First-principles data

DD-PBE0 on HSE06 geometries run on quartz (silicon dioxide) [P3_221], carbon–zirconium complex (CSi–ZrSi), charge -1, spin 1/2, about C1 symmetry, nucleus: C with 3 O at 1.31 to 1.38 Å, part of the defect and with the most spin (remark: a lower, rearranged state exists) finished: isotropic ¹³C hyperfine coupling constant = 451 MHz, dipolar part of the ¹³C hyperfine interaction, (A∥ − A_iso)/2 = 71.7 MHz, net unpaired spin inside the atomic Voronoi polyhedron = 0.669 electrons
DD-PBE0 on HSE06 geometries run on 4H-carborundum [P6_3mc], gallium atom occupying a silicon lattice site adjacent to a vanadium atom occupying a silicon lattice site, 4H polytype, charge -1, spin 1/2, on the hexagonal site of Si and the quasi-cubic site of Si, about Cs symmetry, nucleus: C with 3 Si at 1.87 Å and 1 V at 1.97 Å, 1.97 Å from the atom with the most spin, mean of 2 alike finished: isotropic ¹³C hyperfine coupling constant = -15.9 MHz, dipolar part of the ¹³C hyperfine interaction, (A∥ − A_iso)/2 = 0.84 MHz, net unpaired spin inside the atomic Voronoi polyhedron = -0.008 electrons
DD-PBE0 on HSE06 geometries run on diamond (carbon), beryllium-vacancy complex (BeC–VC), charge -1, spin 1/2, about Cs symmetry, nucleus: C with 3 C at 1.50 to 1.53 Å and 1 Be at 1.81 Å, 2.97 Å from the atom with the most spin, mean of 2 alike finished: isotropic ¹³C hyperfine coupling constant = -10.2 MHz, dipolar part of the ¹³C hyperfine interaction, (A∥ − A_iso)/2 = -3.52 MHz, net unpaired spin inside the atomic Voronoi polyhedron = -0.030 electrons
DD-PBE0 on HSE06 geometries run on h-boron nitride [P6_3/mmc], carbon–hydrogen complex (C_B–H_i), at the measured lattice, charge +1, spin 1/2, about C3v symmetry, nucleus: C with 1 H at 1.20 Å and 3 N at 1.43 Å, part of the defect, 1.2 Å from the atom with the most spin (remark: this charge is never the stable one) finished: isotropic ¹³C hyperfine coupling constant = -5.21 MHz, dipolar part of the ¹³C hyperfine interaction, (A∥ − A_iso)/2 = 15.3 MHz, net unpaired spin inside the atomic Voronoi polyhedron = 0.047 electrons